compound, system, method, remark, result
a free-standing (100) film of 6 cation layers cut from polar orthorhombic (Pca21) ZrO2, "polar axis c, with 1 H2O taken up on each face per 26 Å² cell", r2SCAN+rVV10, not checked against measurements, average bond length in cation layer 1 from the surface (averaged over both surfaces) 2.118 angstrom; average bond length in cation layer 2 from the surface (averaged over both surfaces) 2.140 angstrom; average bond length in cation layer 3 from the surface (averaged over both surfaces) 2.145 angstrom
vacuum-separated HfO₂ (100) slab containing 8 cation planes and constructed from the antipolar orthorhombic structure (space group Pbca), "indexed with a = 10.0 Å, b = 5.2 Å, c = 5.0 Å, no adsorbates", r2SCAN+rVV10, not checked against measurements, average bond length in cation layer 1 from the surface (averaged over both surfaces) 2.075 angstrom; average bond length in cation layer 2 from the surface (averaged over both surfaces) 2.128 angstrom; average bond length in cation layer 3 from the surface (averaged over both surfaces) 2.135 angstrom; average bond length in cation layer 4 from the surface (averaged over both surfaces) 2.133 angstrom
a free-standing (100) film of 6 cation layers cut from monoclinic (P21/c) Hf0.5Zr0.5O2, "Hf and Zr in alternate planes, 1×2 cell, bare", r2SCAN+rVV10, not checked against measurements, average bond length in cation layer 1 from the surface (averaged over both surfaces) 2.078 angstrom; average bond length in cation layer 2 from the surface (averaged over both surfaces) 2.130 angstrom; average bond length in cation layer 3 from the surface (averaged over both surfaces) 2.135 angstrom